According to r2SCAN+U, monoclinic La2MnGaO6 (lanthanum manganese gallium oxide) (space group P21/c, #14) has a site-averaged Mn spin moment (incl. induced contributions) of 4 μ_B.

According to DFT-r2SCAN, orthorhombic CaMo2O4 (calcium molybdenum oxide) (space group Cmcm, #63) has a site-averaged Mo spin moment (incl. induced contributions) of 2.62 μ_B.

According to DFT-r2SCAN, tetragonal Ba4NbAs4 (barium niobium arsenide) (space group P42/nmc, #137) has a site-averaged Nb spin moment (incl. induced contributions) of 0.91 μ_B.

According to r2SCAN+U, triclinic BaCrP2O7 (space group P-1, #2) has a site-averaged Cr spin moment (incl. induced contributions) of 4 μ_B.

According to DFT-r2SCAN, cubic Sm2Ru2O7 (samarium ruthenium oxide) (space group Fd-3m, #227) has a site-averaged Ru spin moment (incl. induced contributions) of 1.85 μ_B.

According to r2SCAN+U+rVV10, Mn3VCl8 (space group R-3m) has a site-averaged Mn spin moment (incl. induced contributions) of 5 μ_B and a site-averaged V spin moment (incl. induced contributions) of 3 μ_B.

According to r2SCAN+U+rVV10, tetragonal Rb3WCl7 (rubidium tungsten chloride) (space group P4/mbm, #127) has a site-averaged W spin moment (incl. induced contributions) of 2 μ_B.

According to DFT-r2SCAN, trigonal CdIrTeO6 (space group P-31c, #163) has a site-averaged Ir spin moment (incl. induced contributions) of 1 μ_B.